Calculated properties

Q: What does DD-PBE0 on HSE06 geometries give for a Re-on-Si substitution (Re_Si) in alpha-quartz silica (charge -1, spin 2, about C2 symmetry, nucleus: O with 2 Si at 1.62 to 1.63 Å, 4.28 Å from the atom with the most spin, mean of 2 alike) (remark: the ground state is unsure)?
A: The ¹⁷O hyperfine coupling (Axx + Ayy + Azz)/3 is -0.60 MHz, the uniaxial hyperfine constant b of the oxygen-17 nucleus (A∥ = a + 2b) is -0.29 MHz, the e²qQ/h for ¹⁷O is -4.78 MHz and the N↑ − N↓ in the atom's Voronoi cell is 0.005 electrons.

Task: estimate the r2SCAN on HSE06 geometries result for an As-on-O substitution (As_O) in monoclinic hafnium oxide (charge +2, spin 1/2, on the O site with 3 Hf at a mean 2.08 Å, about C1 symmetry, nucleus: O with 4 Hf at 2.13 to 2.28 Å, 2.79 Å from the atom with the most spin) (remark: this charge is never the stable one; in a test radical the isotropic part was over 25% off the all-electron value).
Answer: ¹⁷O hyperfine coupling (Axx + Ayy + Azz)/3 -22.1 MHz and uniaxial hyperfine constant b of the oxygen-17 nucleus (A∥ = a + 2b) -6.45 MHz